{"compound": "BaAu2SnSe4", "space_group": "C2221", "method": "r²SCAN+rVV10", "Au–Se nearest-neighbor distance [angstrom]": 2.44, "Sn–Se nearest-neighbor distance [angstrom]": 2.57, "Ba–Se nearest-neighbor distance [angstrom]": 3.37}
{"compound": "tetragonal La₂Sc₂Sn₂O", "space_group": "I4/mmm", "method": "DFT (r2SCAN)", "unscreened Drude ħω_p [eV]": 1.93, "minimum unscreened plasma energy over polarizations [eV]": 1.46, "lowest plasmon energy [eV]": 13.27, "absorptance averaged over the solar spectrum in the opaque limit [%]": 56, "visible light transmission (VLT) through a 10 nm film [%]": 35, "width of the photon-energy range with hyperbolic dispersion [eV]": 0.00}
{"compound": "monoclinic Tl₃YBi₂Se₆", "space_group": "C2/m", "method": "r²SCAN+rVV10", "me* [m0]": 0.25}
{"compound": "monoclinic KLiUSe₃", "space_group": "P2₁/m", "method": "r²SCAN+rVV10", "abs(m_spin) on U (SOC) [Bohr magnetons]": 1.86, "net μ_spin (SOC) [μB per formula unit]": 1.90}
{"compound": "orthorhombic dicalcium plumbide", "space_group": "Pnma", "method": "DFT (r2SCAN)", "Ca–Pb nearest-neighbor distance [angstrom]": 3.16}
{"compound": "monoclinic SrBi(BO₃)₂", "space_group": "C2/c", "method": "DFT (r2SCAN)", "46 component of the elastic stiffness tensor in Voigt notation [GPa]": 9.3}
{"compound": "cubic KSrFeCmO₆", "space_group": "F4̄3m", "method": "r²SCAN+U", "mean net atomic charge of K from Bader analysis [e]": 0.83, "mean net atomic charge of Sr from Bader analysis [e]": 1.66, "mean net atomic charge of Fe from Bader analysis [e]": 1.98, "average Bader charge of Cm [e]": 2.35, "mean net atomic charge of O from Bader analysis [e]": -1.14}
{"compound": "triclinic C₁₆H₁₆N₄O", "space_group": "P1̄", "method": "r²SCAN+rVV10", "main component Vzz of the EFG tensor at O [×10²¹ V/m²]": -12.1, "(Vxx − Vyy)/Vzz at the O site": 0.98, "magnitude of CQ(O) [MHz]": 7.50, "position of the highest-frequency peak in the oxygen NQR spectrum [MHz]": 1.99}